Within HSE06 at r²SCAN's lattice, the Y–C complex (Y_Hf–C_O) in monoclinic HfO2 [P21/c] (charge 0, at a 3-fold site of O, C1 symmetry, local vibrational mode: the only one) (remark: its lab check passed, but had no case like this) is found to have a wave number within the harmonic approximation of 911 1/cm. Within DFT (PBEsol), the band of the bend of SiH bonded to three Si (4 modes per cell) at the reacting site before the step SiH3* → SiH* + H2(g) (at two bonded surface atoms (Si-SiH3 and Si-H)) on otherwise H-covered Si(110) (1.3 nm² cell) is found to have an intensity-weighted mean harmonic frequency of 589 1/cm. C on O's site next to N on O's site in α-Al2O3 [R-3c] (charge +3, C1 symmetry, local vibrational mode: the highest of 2, shared by the defect's C and N) was studied in r2SCAN meta-GGA (remark: its lab check passed, but had no case like this), where its wave number within the harmonic approximation equals 1501 1/cm, its harmonic vibrational frequency with the defect's ¹⁴N replaced by ¹⁵N equals 1479 1/cm and its ω_harm (¹²C → ¹³C at the defect's C) equals 1470 1/cm. Within rev-vdW-DF2, the band of the bend of NH bonded to two Si (the highest in wavenumber of 3 such; one mode per cell) at the reacting site after the step N-H* + SiMe2(NMe2)2 → N-SiMe2(NMe2)* + HNMe2 on β-Si3N4(0001) with 6.0 NH2/nm² and 6.0 NH/nm² (simulation cell of 1.5 nm²) (remark: such values missed their lab check in r2SCAN+rVV10; the product may have lower forms) is found to have a wave number (harmonic) of 1229 1/cm. The band of the rock of CH3 bonded to O (4 modes per cell) at the reacting site after the step O-H* + Si(nPr)(OMe)3 → O-Si(nPr)(OMe)2* + MeOH on a-SiO2 surface at a coverage of 4.1 OH/nm² (simulation cell of 1.5 nm²) was studied in DFT (PBEsol) (remark: such values missed their lab check in r2SCAN+rVV10; one small patch, and a learned potential made the glass; the product may have lower forms), where its intensity-weighted mean harmonic frequency equals 1151 1/cm. The band of the skeletal bend at C bonded to two C and N (mixed with the skeletal bend at CH bonded to two C and Ru; the 3rd highest in wavenumber of 3 such; one mode per cell) at the reacting site after the step aniline → NHPh* + H* (aniline dissociates at a bond to H) on clean (0001) surface of ruthenium (simulation cell of 1.0 nm²) was studied in r²SCAN+rVV10 (remark: such values missed their lab check in r2SCAN+rVV10; the product may have lower forms), where its wave number (harmonic) equals 409 1/cm and its harmonic wavenumber ν̃ of the deuterated analogue (D instead of H) equals 367 1/cm. The N–Al complex (N_O–Al_Zn) in ZnO (charge 0, Cs symmetry, local vibrational mode: the 2nd highest of 9) was studied in HSE06 at r²SCAN's lattice (remark: its lab check passed, but had no case like this), where its wave number within the harmonic approximation equals 659 1/cm. Within HSE06 at r²SCAN's lattice, Li on Zn's site next to interstitial H in InGaZnO4 [P2/m] (Ga and Zn ordered in rows, charge 0, C1 symmetry, local vibrational mode: the highest of 3, mainly a stretch of O-H) (remark: rough, as the stretch pulls hard on its neighbours) is found to have a wave number within the harmonic approximation of 3149 1/cm. Within HSE06-D3(BJ), the band of the rock of NH2 bonded to Al (mixed with the Al-N stretch of NH2 bonded to Al; motion of the slab's own bonds; 7 modes per cell) at the reacting site before the step N-H* + HfCl4 → N-HfCl3* + HCl on AlN(10-10), with one NH2 on each top Al and one H on each top N (0.9 nm² cell) is found to have an intensity-weighted mean harmonic frequency of 746 1/cm. Within r2SCAN meta-GGA, P on Ge's site in diamond-cubic Ge [Fd-3m] (at the measured lattice, charge +1, Td symmetry, local vibrational mode: the only one, 3-fold degenerate) is found to have a wave number within the harmonic approximation of 337 1/cm and a harmonic mode frequency ω (64-site supercell, Brillouin zone sampled at one point) of 336 1/cm. The N–S complex (N_i–S_N) in GaN (charge 0, Cs symmetry, local vibrational mode: the highest of 4, shared by the defect's N and S) was studied in HSE06 at r²SCAN's lattice, where its wave number within the harmonic approximation equals 966 1/cm. The N–Ti complex (N_i–Ti_Si) in 4H-SiC (4H polytype, charge -1, Cs symmetry, local vibrational mode: the 3rd highest of 4, mostly of atoms other than the defect's N) was studied in r2SCAN meta-GGA, where its wave number within the harmonic approximation equals 1015 1/cm and its harmonic wavenumber for ¹²C → ¹³C isotopic substitution at a site 1.38 Å from the N atom of the defect equals 986 1/cm. Within PBEsol at r²SCAN's lattice, the H–Al complex (H_i–Al_Ti) in anatase TiO2 (charge 0, C1 symmetry, local vibrational mode: the highest of 2, mainly a stretch of O-H) is found to have a wave number within the harmonic approximation of 3416 1/cm. Within DFT (PBEsol), the band of the O-H stretch of OH bonded to two Zr (the higher in wavenumber of 2 such; one mode per cell) at the reacting site after the step O-H* + HfCl4 → O-HfCl3* + HCl on ZrO2(-111) (monoclinic, hydroxylated, 4.5 bridging OH/nm²) (simulation cell of 1.3 nm²) (remark: such values missed their lab check in r2SCAN+rVV10; the product may have lower forms) is found to have a wave number (harmonic) of 3651 1/cm. Within ωB97X-D3(BJ), gaseous NFBr⁻ (triplet, in loosely held pieces, anion of: bromofluoronitrogen) is found to have a vibrational wavenumber in the harmonic approximation (mode 1 out of 3, lowest first) of 59 1/cm, a vibrational wavenumber in the harmonic approximation (mode 2 out of 3, lowest first) of 100 1/cm and a vibrational wavenumber in the harmonic approximation (mode 3 out of 3, lowest first) of 1143 1/cm.